Within PBEsol, neutral Se_Te in a sheet of ordered ZrSe₁.₅Te₀.₅ (supercell size: 36 atoms) is found to have a vacuum work function of 5.11 eV. an Ag₃Al₇(110) slab in C2/m (d_slab = 8.7 Å) was studied in HSE06, where its vacuum work function equals 4.07 eV. a B19 MoRh(100) slab (d_slab = 8.8 Å) was studied in HSE06, where its vacuum work function equals 4.52 eV. A (100) film of CaIrP (thickness t ≈ 8 Å (ordered-cell indices), Ba substitution at the outermost Ca sites) was studied in HSE06 (remark: doubtful), where its vacuum work function equals 2.89 eV. a Ca₃Zn₂Ge₄(010) slab in C2/m (d_slab = 8.4 Å) was studied in r²SCAN+D3(BJ), where its vacuum work function equals 3.44 eV. Within AM05, an Au₅Cu(110) slab in P4/mmm (d_slab = 4.0 Å) is found to have a vacuum work function of 5.24 eV. Within MVS, a Mg₃IrCu(110) slab in Cmcm (d_slab = 8.6 Å) is found to have a vacuum work function of 3.58 eV. Within rev-vdW-DF2, the (001) surface of NiAuSn4 in P21/c (13.2 Å film) is found to have a vacuum work function of 4.49 eV. Within r2SCAN, a Hf₂Ni₃Cu₄(001) slab in C2/m (d_slab = 12.0 Å) is found to have a vacuum work function of 4.78 eV. Within HSE06, a (10-10) film of La₆In₂Sb (thickness t ≈ 8 Å (ordered-cell indices), Ga substitution at the outermost In sites) is found to have a vacuum work function of 2.95 eV. Within HSEsol, a Co₃AlSi₅(110) slab in C2/c (d_slab = 9.7 Å) is found to have a vacuum work function of 4.77 eV. a FeRh₄Si₂(10-11) slab in R-3m (d_slab = 3.5 Å) was studied in rMS-RPBEl, where its vacuum work function equals 4.32 eV.